Compound; System; Method; Remark; Defect level (0/-1) above E_V of a-InGaZnO4 [eV]; Defect level (-1/-2) above E_V of a-InGaZnO4 [eV]
interstitial O near a-SiO2 on a-InGaZnO4, model 2; interface 2, 4.0 Å inside the a-InGaZnO4, the +2 charge state binding to 2 In and 1 Zn, the -2 state to 2 In and 1 Zn; DFT (r2SCAN); "one site in one model; a metastable level in HSE06; the glass itself may hold the carrier; the defect moves or rebonds away from this site; not converged with the cell's size; its depth differs with its charge; the same calculation in HSE06 missed its lab check"; 1.46; 0.47